Computed values

We ran DFT-PBEsol on ScGa2AlN4 (Pm) (remark: doubtful) and found that its direction-averaged hole mass m<sub>h</sub> (harmonic mean) is 0.629 m_e. When NaLaTi<sub>2</sub>O<sub>6</sub> (sodium lanthanum titanium oxide) (No. 123) is calculated with DFT-PBEsol (remark: doubtful), the direction-averaged hole mass m<sub>h</sub> (harmonic mean) is 1.395 m_e. We ran PBEsol+U on V2MoO8 (Cmm2) (+1.5% uniaxial strain along [100]) and found that its direction-averaged hole mass m<sub>h</sub> (harmonic mean) is 1.932 m_e, its strain-induced change in total energy is 2.326 meV per atom and its uniaxial stress (+ tensile, − compressive) is 3.958 GPa. We ran DFT (r2SCAN) on Co<sub>2</sub>GeNb<sub>2</sub>Si (No. 115) (uniaxial strain ∥ [001]: +2.4%) (remark: doubtful) and found that its direction-averaged hole mass m<sub>h</sub> (harmonic mean) is 0.576 m_e. We ran r2SCAN+D3(BJ) on CCl3F3Si (C2/m) (+1.6% uniaxial strain along [100]) (remark: doubtful) and found that its direction-averaged hole mass m<sub>h</sub> (harmonic mean) is 2.722 m_e. We ran DFT-PBEsol on Y<sub>2</sub>Sc<sub>2</sub>InN<sub>5</sub> (yttrium scandium indium nitride) (No. 5) and found that its direction-averaged hole mass m<sub>h</sub> (harmonic mean) is 0.431 m_e, its median ħω of optical transitions is 4.606 eV and its energy relative to the ordered Imm2 structure is -5.816 meV per atom. When BrF<sub>2</sub>Na (No. 166) is calculated with GLLB-SC (remark: doubtful: the differences between the cells may be largely numerical noise or rounding), the direction-averaged hole mass m<sub>h</sub> (harmonic mean) is 1.474 m_e. We ran OFR2 on C<sub>12</sub>H<sub>18</sub>Cd<sub>2</sub>Cl<sub>4</sub>N<sub>6</sub>S<sub>2</sub> (No. 2) (remark: doubtful) and found that its direction-averaged hole mass m<sub>h</sub> (harmonic mean) is 5.762 m_e. We ran r2SCAN+rVV10 on C2H6Hg (P21/c) (remark: doubtful) and found that its direction-averaged hole mass m<sub>h</sub> (harmonic mean) is 2.178 m_e. We ran DFT-PBEsol on Br<sub>4</sub>CsF<sub>2</sub>NaV (No. 119) and found that its direction-averaged hole mass m<sub>h</sub> (harmonic mean) is 3.203 m_e and its largest on-site spin moment is 0.948 μ_B. We ran rev-vdW-DF2 on As<sub>2</sub>Ge (No. 55) and found that its direction-averaged hole mass m<sub>h</sub> (harmonic mean) is 0.333 m_e. When BeCd<sub>2</sub>HgMg<sub>2</sub>Te<sub>6</sub> (No. 6) is calculated with DFT-PBEsol, the direction-averaged hole mass m<sub>h</sub> (harmonic mean) is 0.229 m_e. When PbHfSiO5 (C2/c) (-0.75% biaxial strain in the (100) plane) is calculated with DFT (r2SCAN), the direction-averaged hole mass m<sub>h</sub> (harmonic mean) is 1.151 m_e, the strain-induced change in total energy is 1.789 meV per atom and the average in-plane normal stress (+ tensile, − compressive) is -2.525 GPa. We ran DFT-PBEsol on Zn2SnPbW2O12 (P-3) (remark: doubtful) and found that its direction-averaged hole mass m<sub>h</sub> (harmonic mean) is 3.153 m_e. When Cu<sub>3</sub>S<sub>3</sub>TaTe (No. 160) (uniaxial ε_[1-100] = +2%, ε<sub>⊥</sub> = 0) is calculated with DFT (r2SCAN), the direction-averaged hole mass m<sub>h</sub> (harmonic mean) is 0.650 m_e, the strain-induced change in total energy is 1.697 meV per atom and the uniaxial stress (+ tensile, − compressive) is 1.388 GPa. We ran DFT-PBEsol on LaLuAl<sub>2</sub>O<sub>6</sub> (lanthanum lutetium aluminum oxide) (No. 123) (at 3 GPa) (remark: doubtful) and found that its direction-averaged hole mass m<sub>h</sub> (harmonic mean) is 0.839 m_e. When NaBiTi<sub>2</sub>O<sub>6</sub> (sodium bismuth titanium oxide) (No. 146) (+2.4% (0001) biaxial strain, out-of-plane dimension fixed) is calculated with DFT (LDA), the direction-averaged hole mass m<sub>h</sub> (harmonic mean) is 6.154 m_e. When Tl2TeCl4Br2 (I4/mmm) is calculated with DFT (r2SCAN), the direction-averaged hole mass m<sub>h</sub> (harmonic mean) is 1.799 m_e. We ran DFT (LDA) on ZnWN<sub>2</sub> (zinc tungsten nitride) (No. 194) (remark: doubtful: the gap is so narrow that the bands may be inverted) and found that its direction-averaged hole mass m<sub>h</sub> (harmonic mean) is 0.663 m_e. We ran DFT-PBEsol on 21R-SiC (R3m) (+4.5% shear strain between [1-100] and [11-20]) and found that its direction-averaged hole mass m<sub>h</sub> (harmonic mean) is 0.638 m_e, its strain-induced change in total energy is 12.40 meV per atom and its shearing stress is 8.524 GPa. In the lab, SiC (6H, P63mc) shows a hole mass of 1 m_e (p-type, Hall measurements). When Br<sub>2</sub>LiO<sub>4</sub>Sb<sub>3</sub> (No. 38) (+1% isotropic strain within the (100) plane) is calculated with r2SCAN+D4+SOC, the direction-averaged hole mass m<sub>h</sub> (harmonic mean) is 0.893 m_e, the strain-induced change in total energy is 1.456 meV per atom and the average in-plane normal stress (+ tensile, − compressive) is 1.315 GPa. We ran DFT (LDA) on Ga2TeSe (P-3m1) and found that its direction-averaged hole mass m<sub>h</sub> (harmonic mean) is 0.116 m_e. When C<sub>4</sub>Si<sub>3</sub> (No. 12) is calculated with DFT (r2SCAN), the direction-averaged hole mass m<sub>h</sub> (harmonic mean) is 0.433 m_e. We ran hybrid DFT (HSE06) on orthorhombic tridymite (O<sub>2</sub>Si) (No. 20) (remark: doubtful) and found that its direction-averaged hole mass m<sub>h</sub> (harmonic mean) is 2.132 m_e. When AlN (aluminum nitride) is calculated with DFT (r2SCAN), the direction-averaged hole mass m<sub>h</sub> (harmonic mean) is 0.701 m_e. When Al<sub>3</sub>As<sub>4</sub>In<sub>2</sub>Sb (No. 44) (same cell size and shape as Ga<sub>2</sub>Al<sub>3</sub>As<sub>4</sub>Sb) is calculated with DFT-PBEsol (remark: doubtful), the direction-averaged hole mass m<sub>h</sub> (harmonic mean) is 0.179 m_e. When C<sub>4</sub>H<sub>11</sub>NO<sub>2</sub>S (No. 31) (+1.12% shear, axes [100] and [001]) is calculated with r2SCAN+D3(BJ)-ATM, the direction-averaged hole mass m<sub>h</sub> (harmonic mean) is 1.508 m_e, the strain-induced change in total energy is 0.046 meV per atom and the shearing stress is 0.160 GPa. We ran rVV10 on C4H6N2O4 (P-1) (remark: doubtful) and found that its direction-averaged hole mass m<sub>h</sub> (harmonic mean) is 3.278 m_e. We ran DFT-PBEsol on La2TaNbO8 (P2) and found that its direction-averaged hole mass m<sub>h</sub> (harmonic mean) is 1.870 m_e. We ran HLE17 on C<sub>10</sub>H<sub>14</sub>O<sub>4</sub>Pt (No. 2) (at 4 GPa) (remark: doubtful) and found that its direction-averaged hole mass m<sub>h</sub> (harmonic mean) is 1.848 m_e. We ran DFT-PBEsol on Al5Ga3P6Sb2 (Cm) and found that its direction-averaged hole mass m<sub>h</sub> (harmonic mean) is 0.249 m_e. We ran DFT-PBEsol on GeO<sub>6</sub>PbTi<sub>2</sub> (No. 225) (at 8 GPa) and found that its direction-averaged hole mass m<sub>h</sub> (harmonic mean) is 0.397 m_e.